Calculated properties

Formula & Space group & System & Theory & Remark & Average electron effective mass [m_0] \\
\hline
YScSe2O6F2 & Pm & - & EV93 & - & 2.30 \\
Lu3ScH4O4Se4 & Cm & - & DFT (PBEsol) & - & 1.20 \\
TiP2O6F2 & P-3m1, #164 & ultrathin sheet, 2L & DFT (r2SCAN) & - & 1.04 \\
ordered Hg0.2Zn0.8S0.2Te0.8 & Imm2, #44 & - & SOGGA & - & 0.06 \\
tetragonal BiOCl & P4/nmm & sheet, 2 layers & DFT (LDA) & - & 0.26 \\
CoRh3As4S4 & R3, #146 & - & DFT (r2SCAN) & - & 0.55 \\
AlSiTe & R-3m & - & rVV10 & - & 0.29 \\
Ba3HfTiMnO9 & P3m1 & - & DFT (PBEsol) & doubtful & 0.74 \\
ordered CuI0.25Cl0.75 & P-43m, #215 & - & DFT (PBEsol) & - & 0.19 \\
NaGeSb & P63mc & - & DFT (r2SCAN) & doubtful: the gap is so narrow that the bands may be inverted & 0.24 \\
CsNa2H3 & Immm, #71 & - & DFT (r2SCAN) & doubtful & 0.52 \\
La4SeS3O4 & Cm & - & vdW-DF2 & - & 0.55 \\